DFT results

[r²SCAN+rVV10 with HSE06 band edges] film of cubic PbS(100) on cubic K₂PtCl₆(100) (remark: this method missed its lab check): CBM of PbS relative to K₂PtCl₆ = -0.40 eV
[r²SCAN+rVV10 with HSE06 band edges] film of cubic PbS(110) on tetragonal Bi₂O₂Se(103) (remark: this method missed its lab check): CBM of PbS relative to Bi₂O₂Se = 0.31 eV
[r²SCAN+rVV10 with HSE06 band edges] Cmcm TlI(010) on Pn-3m SiC2N4(111) (remark: this method missed its lab check): CBM of TlI relative to SiC₂N₄ = -2.30 eV
[r²SCAN+rVV10 with HSE06 band edges] F-43m GaP(110) on Fm-3m PbS(100) (remark: this method missed its lab check): CBM of GaP relative to PbS = 1.50 eV
[r²SCAN+rVV10 with HSE06 band edges] film of monoclinic ScTaO₄(110) on cubic PbSe(110) (remark: this method missed its lab check): CBM of ScTaO₄ relative to PbSe = 2.07 eV
[r²SCAN+rVV10 with HSE06 band edges] Pnma LaYO3(100) on P-4m2 AlGaAs2(001) [zincblende (100)] (remark: this method missed its lab check): CBM of LaYO₃ relative to AlGaAs₂ = 1.21 eV
[r²SCAN+rVV10 with HSE06 band edges] Pa-3 SrN2O6(111) on R3m Sb2TeSe2(0001) (remark: this method missed its lab check): CBM of SrN₂O₆ relative to Sb₂TeSe₂ = 1.00 eV
[r²SCAN+rVV10 with HSE06 band edges] film of monoclinic B₄C(010) on cubic PbSe(100) (remark: this method missed its lab check): CBM of B₄C relative to PbSe = 2.27 eV
[r²SCAN+rVV10 with HSE06 band edges] film of orthorhombic BiInO₃(100) on cubic KZnF₃(110): CBM of BiInO₃ relative to KZnF₃ = -0.88 eV
[r²SCAN+rVV10 with HSE06 band edges] film of tetragonal Bi₂O₂Te(101) on trigonal La₂O₃(011̄1): CBM of Bi₂O₂Te relative to La₂O₃ = -2.85 eV
[r²SCAN+rVV10 with HSE06 band edges] film of L-Mg₂NF(001) on cubic PbS(100) (remark: this method missed its lab check): CBM of Mg₂NF relative to PbS = 1.97 eV
[r²SCAN+rVV10 with HSE06 band edges] film of eulytite-type Bi₄Ge₃O₁₂(100) on cubic BP(100) (remark: this method missed its lab check): CBM of Bi₄Ge₃O₁₂ relative to BP = -0.18 eV
[r²SCAN+rVV10 with HSE06 band edges] film of cubic AlP(111)A on tetragonal TlInSe₂(100) (remark: this method missed its lab check): CBM of AlP relative to TlInSe₂ = -0.45 eV
[r²SCAN+rVV10 with HSE06 band edges] film of orthorhombic TlI(111) on tetragonal Sr₄As₂O(001) (remark: this method missed its lab check): CBM of TlI relative to Sr₄As₂O = -0.79 eV
[r²SCAN+rVV10 with HSE06 band edges] film of cubic Si(100) on orthorhombic Bi₂GeO₅(100) (remark: this method missed its lab check): CBM of Si relative to Bi₂GeO₅ = -0.11 eV
[r²SCAN+rVV10 with HSE06 band edges] film of rhombohedral Bi₂Te₂S(0001) on monoclinic HfZrO₄(001) [ferroelectric hafnia (100)] (remark: this method missed its lab check): CBM of Bi₂Te₂S relative to HfZrO₄ = -2.79 eV
[r²SCAN+rVV10 with HSE06 band edges] film of cubic PbSe(110) on cubic SiGe(110) (remark: this method missed its lab check): CBM of PbSe relative to SiGe = -1.09 eV
[r²SCAN+rVV10 with HSE06 band edges] film of tetragonal HfO₂(101) on rhombohedral Ba₂BiSbO₆(0001) (remark: this method missed its lab check): CBM of HfO₂ relative to Ba₂BiSbO₆ = 0.34 eV
[r²SCAN+rVV10 with HSE06 band edges] P41212 SiO2(001) on Fm-3m PbF2(111) (remark: this method missed its lab check): CBM of SiO₂ relative to PbF₂ = 1.00 eV
[r²SCAN+rVV10 with HSE06 band edges] I4/mmm OsAl2(001) on Pnma BiF3(010) (remark: this method missed its lab check): CBM of OsAl₂ relative to BiF₃ = 0.72 eV
[r²SCAN+rVV10 with HSE06 band edges] I4/mcm TlInSe2(100) on Amm2 La4O4Se3(100): CBM of TlInSe₂ relative to La₄O₄Se₃ = -1.38 eV
[HSE06] film of tetragonal InGaP₂(001) [zincblende (100)] on chalcopyrite MgGeP₂(001) (remark: not checked against measurements): CBM of InGaP₂ relative to MgGeP₂ = -0.01 eV
[r²SCAN+rVV10 with HSE06 band edges] Pnma BiCuS2(100) on P3121 Te(10-10) (remark: this method missed its lab check): CBM of BiCuS₂ relative to Te = 0.40 eV
[r²SCAN+rVV10 with HSE06 band edges] I4mm Pb2ZrTiO6(110) [perovskite (100)] on P-3m1 SrMg2Sb2(0001) (remark: this method missed its lab check): CBM of Pb₂ZrTiO₆ relative to SrMg₂Sb₂ = -0.93 eV